DFT results

* the gas-phase dissociative ionization e⁻ + PMe2(NHtBu) → PMe2 + NHtBu⁺ (rearranged) + 2 e⁻: ωB97M-V//ωB97X-D3(BJ) (remark: not checked against measurements) thermodynamic energy threshold E_thr at 0 K 8.20 eV
* gas-phase electron-impact dissociative ionization e + GaCl2(NH3) → GaCl2⁺ + NH3 + 2e: B2GP-PLYP-D3(BJ)//ωB97X-D3(BJ) (remark: not checked against measurements) thermodynamic energy threshold E_thr at 0 K 9.04 eV
* gas-phase dissociative ionization e⁻ + BH2(NHtBu) → BH(NHtBu) + H⁺ + 2 e⁻: CCSD(T)//ωB97X-D3(BJ) (remark: not checked against measurements) thermodynamic energy threshold E_thr at 0 K 18.09 eV
* electron-induced dipolar dissociation of gaseous IrOBr3 into Br⁻ and IrOBr2⁺: r2SCAN-D4//ωB97X-D3(BJ) (remark: not checked against measurements) thermodynamic energy threshold E_thr at 0 K 7.70 eV
* gas-phase dissociative electron attachment e⁻ + SiH2Me2 → SiH2Me⁻ + CH3: PBE0-D3(BJ)//ωB97X-D3(BJ) (remark: not checked against measurements) thermodynamic energy threshold E_thr at 0 K 2.68 eV
* gas-phase dissociative electron attachment e⁻ + In(OMe) → In + OCH3⁻: B2GP-PLYP-D3(BJ)//ωB97X-D3(BJ) (remark: not checked against measurements) thermodynamic energy threshold E_thr at 0 K 1.98 eV
* I⁺ fragment ion production via e⁻ + MnI2 → MnI + I⁺ + 2e⁻ in the gas phase: B2GP-PLYP-D3(BJ)//ωB97X-D3(BJ) (remark: not checked against measurements; includes a large, rough spin-orbit shift) thermodynamic energy threshold E_thr at 0 K 13.52 eV
* gas-phase DEA reaction TaF2Cl2 + e⁻ → TaFCl2 + F⁻: r2SCAN-D4//ωB97X-D3(BJ) (remark: not checked against measurements; a ground state's spin is unsure) thermodynamic energy threshold E_thr at 0 K 2.68 eV